First-principles data

WC run on Co3PtRu2Si3 (Amm2) finished: magnetic moment per atom = 0.45 μ_B/atom
DFT-LDA run on SSe3Ti2, nanosheet, -0.75% in-plane uniaxial strain perpendicular to the shortest lattice vector (remark: doubtful) finished: DOS within ~0.2 eV of EF = 0.270 states/eV per atom